Simulation summary

Compound; Case; Functional; Remark; Reaction energy for filling the oxygen vacancy with ½N2 (charge state 0 → -1, Fermi level at the CBM, negative if favorable) [eV]; Reaction energy for filling the oxygen vacancy with ½N2 (charge state +2 → -1, Fermi level at the CBM, negative if favorable) [eV]
substitutional nitrogen impurity (N_O) in amorphous InGaZnO4; at an O site originally bonded to Zn at 1.97 Å, Ga at 2.01 Å, In at 2.11 Å, In at 2.54 Å; DD-PBE0; "a learned potential made the glass; not checked against measurements, and a related check on crystals missed; one site in one model"; 0.25; -0.98